Compound  Space group  System  Theory  Remark  Result
Ta4N5  I4/m, no. 87  Zn hopping between interstitial positions  r2SCAN  not checked against measurements  migration barrier (along [001]) 4.93 eV; upper bound on the migration barrier (in all three dimensions) 5.17 eV; solution energy at the highest saddle (against bulk Zn) 7.19 eV
bare Si(111), with adatoms and rest atoms (2×2)  -  recoil ejection of Si from the surface, 0 K, 1.54 nm² cell, outermost Si kicked outward along the normal, 4 Si-Si bonds to the surface  RPBE on r²SCAN geometries  the same calculation in r2SCAN missed its lab check on differences between elements' cohesive energies  frozen-atom removal energy (to take neutral Si far away with every atom frozen) 5.61 eV
a-Si3N4 with 4.3 NH2/nm² and 4.3 NH/nm²  -  etch step (*N)SiF3 + HF(g) + H2O(g) → *NH + H2O(g) + SiF4(g) (HF breaking the last Si-N back bond, with H2O as the proton's relay; once the site has reacted with 2 HF), at the silicon atom originally bound to fluorine at 1.58, 1.58 and 1.58 Å and to nitrogen at 1.67 Å, with the 1.67 Å bond being cleaved, 1.16 nm² slab model  r²SCAN+rVV10  this method missed its lab check on barriers; a proton is already shared or passed in the adsorbed state; its edge-sharing tetrahedra may be unusually reactive; one patch of a glass that a learned potential made; one site of one small amorphous model; the surface is metastable, as it has a lower form  activation barrier (from the adsorbed state) 1.35 eV
Mg-doped Si (Fd-3m, 7.7×10²⁰ cm⁻³, 1.56 at.% substitutional Mg)  -  neutral dopants in a periodic supercell, undoped r2SCAN lattice parameters, without SOC  HSE06 on r²SCAN geometries  not checked against measurements; its carriers are neither clearly free nor bound  magnetic moment per dopant 2 μB; magnetic moment on Mg 0.06 μB; magnetic moment on Mg's neighbors 0.42 μB
single Si atom adsorbed on Ag(110)  -  -  transition-state theory on r²SCAN+rVV10  this method missed its lab check on barriers  rate per path of hopping in the easiest direction (25 °C) 3.4e+07 s⁻¹; rate per path of hopping in the easiest direction (100 °C) 3.5e+08 s⁻¹; rate per path of hopping in the easiest direction (250 °C) 4.9e+09 s⁻¹; rate per path of hopping in the easiest direction (400 °C) 2.1e+10 s⁻¹
*CH3CH2OH → *CH2CH2OH + *H on Mo(110) predosed with oxygen to 10.7 atoms nm⁻²  -  cell cross-section 1.12 nm^2  harmonic transition-state theory on RPBE//rev-vdW-DF2  the layer has a lower arrangement that the search missed; the layer rearranges into a higher form than its reference, and a lower one may exist; any barrier to entering the layer is left out  log10 of the reaction probability per collision from the gas (300 °C, if the layer doesn't block it) -14.0
wurtzite GaN  P63mc  P on N's site next to a vacancy of Ga, net spin 0 μB at charge -1 and 1 μB at charge -2  HISS  the same atoms are lower as another defect; a lower electronic state was found; such values missed their lab check  relaxation energy (charge -1, from the geometry of charge -2) 0.96 eV; Huang Rhys factor (charge -1, from the geometry of charge -2) 20; effective phonon energy (charge -1, along the -1/-2 configuration coordinate) 45 meV; relaxation energy (charge -2, from the geometry of charge -1) 1.57 eV; Huang Rhys factor (charge -2, from the geometry of charge -1) 51; effective phonon energy (charge -2, along the -1/-2 configuration coordinate) 29 meV
oxygen vacancy with an added nitrogen atom near the interface of amorphous Al2O3 deposited on β-Ga2O3(-201)  -  in the amorphous Al2O3, 0.7 Å away from interface 2  HSE06  one site in one model; a metastable level; the defect moves or rebonds away from this site; includes a wider rearrangement of the stack; this method missed its lab check  transition level above valence band of β-Ga2O3 (+3/+2) 1.81 eV
interstitial Cl in amorphous Ga-Zn-O with an Ga/Zn atomic ratio of 5/1  -  site where it relaxes to chloride at q = -1, with a Cl–Zn bond of 2.35 Å and a Cl–Ga bond of 2.52 Å, Fermi level at the CBM, referenced to ½Cl2  DD-PBE0  a learned potential made the glass; not checked against measurements; one site in one model; includes a lasting rearrangement of the glass  formation energy (charge -1) -1.58 eV
GaP (F-43m) with Ge on 1.56% of the P sites (3.9×10²⁰ cm⁻³)  -  periodic array of neutral dopants, at the undoped r2SCAN lattice, no spin-orbit coupling  TASK on r²SCAN geometries  not checked against measurements  Fermi level below the valence band edge (undoped host with as many holes in rigid bands) 0.145 eV; density of states at the Fermi level (undoped host with as many holes in rigid bands) 4e+21 per eV per cm³
near-interfacial oxygen vacancy in the Al2SiO5/GaN(0001) system  -  1.1 Å deep in a-Al2SiO5 on N-face GaN (000-1), interface 2  TASK  one site in one model; a metastable level in HSE06; a lower structure may be missing; the same calculation in HSE06 missed its lab check  transition level above valence band of GaN (+2/+1) 2.81 eV
zinc-blende SiGe  F-43m, no. 216  complex of Sb incorporated on the Si sublattice and P incorporated on the Ge sublattice, an ordered alloy, charge +1, spin 1/2, about C3v symmetry, nucleus: Sb with 3 Ge at 2.61 Å and 1 P at 2.76 Å, part of the defect, 2.76 Å from the atom with the most spin  HSE06  the isotropic part lacks core polarization  principal ¹²¹Sb hyperfine value (smallest in size) 2910 MHz; principal ¹²¹Sb hyperfine value (middle in size) 2910 MHz; principal ¹²¹Sb hyperfine value (largest in size) 3287 MHz
amorphous Ga-Zn oxide (Ga:Zn = 1:5)  -  O atom (neighbours Ga at 1.88 Å (which has 4 O), Zn at 1.94 Å (4 O), Zn at 2.00 Å (4 O), Zn at 2.01 Å (4 O)), defect-free, quenched sample 7  r2SCAN  not checked against measurements; a learned potential made the glass  initial-state O 1s binding-energy shift (relative to its element's mean in the defect-free film) 0.51 eV
4H-carborundum  -  complex of Ga incorporated on the Si sublattice and F incorporated on the C sublattice, 4H polytype, charge +1, spin 1/2, on the hexagonal site of Si and the quasi-cubic site of C, about C1 symmetry, nucleus: F with 2 Si at 1.87 to 1.88 Å, part of the defect, 2.57 Å from the atom with the most spin  HSE06  this charge is never the stable one; in a test radical the isotropic part was over 25% off the all-electron value  isotropic ¹⁹F hyperfine coupling a 1667 MHz; axial ¹⁹F hyperfine coupling b (A∥ = a + 2b) 59.9 MHz
SiIOH* → SiOH* + I* on the Mo/Si-terminated (110) surface of tetragonal MoSi2  -  -  harmonic transition-state theory on r²SCAN+rVV10//rev-vdW-DF2  the same calculation in rev-vdW-DF2 missed its lab check on barriers; the saddle has no imaginary mode on a rigid slab  log10 of the forward rate constant in s⁻¹ (200 °C) 12.4; log10 of the forward rate constant in s⁻¹ (300 °C) 12.4; log10 of the forward rate constant in s⁻¹ (400 °C) 12.4; log10 of the backward rate constant in s⁻¹ (300 °C, per site at unit coverages) 10.3
WO3 with an amorphous structure  -  reaction W-O + HF → W-F + H-O of one molecule with one W-O bond, at one 1.69 Å bond picked as typical, with the attacked W bonded to 6 O, and the leaving O to 1 W, with the molecule beside it, before it reacts  r²SCAN+rVV10  a learned potential made the glass; its cells are open ones, with large voids  distance from the attacked W to the leaving O 1.71 Å; distance from the attacked W to the molecule's F 4.39 Å; distance from the molecule's F to the transferred H 0.95 Å; distance from the leaving O to the transferred H 1.87 Å